Simulation summary

When intermetallic ScMgIn<sub>6</sub> (space group No. 123) is calculated with r2SCAN meta-GGA, the per-atom electron population of the occupied Sc(3d) states is 1.9, the centroid of the occupied Sc 3d PDOS (E<sub>F</sub> = 0) is -1.61 eV, the per-atom electron population of the occupied In(5s) states is 1.2, the centroid of the occupied In 5s PDOS (E<sub>F</sub> = 0) is -5.29 eV, the per-atom electron population of the occupied In(5p) states is 2.1 and the centroid of the occupied In 5p PDOS (E<sub>F</sub> = 0) is -3.45 eV. We ran r2SCAN+U on CuCr(PO4)2 (space group P21/m) and found that its volume per atom is 11.1 Å^3/atom. When RaPdTeO<sub>6</sub> (space group No. 149) is calculated with r2SCAN meta-GGA, the effective mass of conduction electrons within the a–b plane is 1.5 m_0 and the c-axis electron effective mass is 6.6 m_0. When WAl3 (space group C2/m) is calculated with r2SCAN meta-GGA, the solar absorptance of an opaque sample is 50 %, the visible transmittance T<sub>vis</sub> at a film thickness of 10 nm is 18 %, the hyperbolic bandwidth is 0.00 eV and the mean imaginary part of the interband dielectric function from 800 to 2500 nm is 14. We ran r2SCAN shifted to the HSE06 gap on Li2Tl3NpS6 (space group C2/m) and found that its index of refraction along a at a wavelength of 589 nm is 3.42, its refractive index n<sub>b</sub> at 589 nm is 3.51 and its refractive index n for 589 nm light polarised normal to (001) is 4.11. When KCu(HSeO3)2Br (space group P2/c) is calculated with HSE06 hybrid DFT, the max. abs. magnetic moment per Cu atom (within atomic spheres) is 0.76 μ_B. We ran r2SCAN+rVV10 on Li<sub>4</sub>CuAt<sub>5</sub> (space group No. 160) and found that its effective mass of conduction electrons within the a–b plane is 0.17 m_0 and its c-axis electron effective mass is 0.74 m_0. We ran r2SCAN meta-GGA on SrLa<sub>4</sub>ON<sub>4</sub> (space group No. 87) and found that its mean Bader charge on strontium atoms is 1.47 e, its mean Bader charge on lanthanum atoms is 1.83 e, its mean Bader charge on oxygen atoms is -1.47 e and its mean Bader charge on nitrogen atoms is -1.83 e. We ran r2SCAN meta-GGA on intermetallic YbPdTl (space group No. 189) and found that its ε<sub>1</sub> at 633 nm is -12 and its imaginary part of the dielectric function at 633 nm is 16. When intermetallic PaPtCu (space group No. 194) is calculated with r2SCAN meta-GGA, the ħω_p (intraband, unscreened) is 3.33 eV, the minimum unscreened plasma energy over polarizations is 2.90 eV, the energy of the lowest plasmon mode is 13.58 eV, the solar absorptance of an opaque sample is 44 %, the visible transmittance T<sub>vis</sub> at a film thickness of 10 nm is 21 % and the hyperbolic bandwidth is 0.00 eV. We ran r2SCAN+rVV10 on intermetallic U<sub>3</sub>Bi<sub>4</sub> (space group No. 220) and found that its U 6d PDOS at E<sub>F</sub> (states/eV/U atom) is 0.35, its U 5f PDOS at E<sub>F</sub> (states/eV/U atom) is 0.96, its Bi 6s PDOS at E<sub>F</sub> (states/eV/Bi atom) is 0.015 and its Bi 6p PDOS at E<sub>F</sub> (states/eV/Bi atom) is 0.33. We ran r2SCAN+rVV10 on C<sub>18</sub>H<sub>26</sub>Cl<sub>2</sub>N<sub>2</sub> (space group No. 2) and found that its V<sub>zz</sub>(N) is 2.66 ×10²¹ V/m², its N quadrupolar asymmetry parameter η<sub>Q</sub> is 0.20, its magnitude of the N quadrupole coupling constant is 1.31 MHz, its N NQR frequency ν<sub>NQR</sub> (highest line) is 1.05 MHz, its V<sub>zz</sub>(Cl) is 3.64 ×10²¹ V/m² and its Cl quadrupolar asymmetry parameter η<sub>Q</sub> is 0.51.